According to r2SCAN+U, Mn7Fe16O32 (P-1) has a shear modulus of 67 GPa and an elastic modulus of 176 GPa.
According to r2SCAN, K2LiCrH6 (P-3m1) has a shear modulus of 10 GPa and an elastic modulus of 26 GPa.
According to r2SCAN, HfTi₈PbSi₂C₆ (P3̄m1) has a shear modulus of 112.4 GPa and an elastic modulus of 278 GPa.
At the PBEsol level, CoV2N3 (R-3m) shows a shear modulus of 220 GPa and an elastic modulus of 546 GPa.
At the r2SCAN level, Li₂MgCdHfO₅ (Cm) shows a shear modulus of 70 GPa and an elastic modulus of 178 GPa.
At the r2SCAN level, Zr₃Os₃AlSi₂ (P6̄2m) shows a shear modulus of 108 GPa and an elastic modulus of 277 GPa.
At the r2SCAN level, PtGa2 (Pnma) shows a shear modulus of 22 GPa and an elastic modulus of 62 GPa.
At the r2SCAN+rVV10 level, K2P7I11 (P1) shows a shear modulus of 4 GPa and an elastic modulus of 9 GPa.
At the r2SCAN level, MgReN₃ (Aem2) shows a shear modulus of 24 GPa and an elastic modulus of 54 GPa.
Experiment gives As2S3 (amorphous) a shear modulus of 6 GPa and a Young's modulus of 15.85 GPa (298 K). According to r2SCAN+rVV10, orpiment (As₂S₃) has a shear modulus of 14 GPa and an elastic modulus of 34 GPa.
At the r2SCAN level, LiFe₃Co₃AsP₃ (P6̄m2) shows a shear modulus of 89 GPa and an elastic modulus of 224 GPa.
At the r2SCAN level, Be₃NiO₅ (Cmc2₁) shows a shear modulus of 140 GPa and an elastic modulus of 346 GPa.
At the r2SCAN level, cubic Co₃Se₄ shows a shear modulus of 50 GPa and an elastic modulus of 125 GPa.
At the r2SCAN level, TiV₅Ga₂ (R3m) shows a shear modulus of 60 GPa and an elastic modulus of 157 GPa.
According to PBEsol, Zr₃O (R3̄m) has a shear modulus of 78 GPa and an elastic modulus of 197 GPa.
At the r2SCAN level, Ta₆ReAu (Pm3̄) shows a shear modulus of 112 GPa and an elastic modulus of 291 GPa.
At the r2SCAN level, TiNiGe (P63mc) shows a shear modulus of 91 GPa and an elastic modulus of 229 GPa.
Experiment gives BeB2 (P6/mmm) a shear modulus of 154 GPa (ceramic, contains a small amount of Be2B, sample density 2.25 g/cm3). According to r2SCAN, BeB₂ (F4̄3m) has a shear modulus of 230 GPa and an elastic modulus of 513 GPa.
According to r2SCAN, LiTi₂VN₄ (R3̄m) has a shear modulus of 125 GPa and an elastic modulus of 307 GPa.
According to r2SCAN, TiTcO₄ (Pnc2) has a shear modulus of 95 GPa and an elastic modulus of 251 GPa.
At the r2SCAN level, NdFeC2 (Cc) shows a shear modulus of 93 GPa and an elastic modulus of 231 GPa.
According to r2SCAN, CuTa₂O₆ (P2₁/c) has a shear modulus of 79 GPa and an elastic modulus of 208 GPa.
At the r2SCAN+rVV10 level, ordered Rb₀.₅K₀.₅S (P6̄2m) shows a shear modulus of 8 GPa and an elastic modulus of 21 GPa.
At the r2SCAN+U+rVV10 level, Cu2FeGaRh2O7 (R3m) shows a shear modulus of 51 GPa and an elastic modulus of 141 GPa.